Calculated properties

Cd2Zn3Se4Te (R3m)
functional: DFT (r2SCAN)
calculated minimum direct band gap: 0.323 eV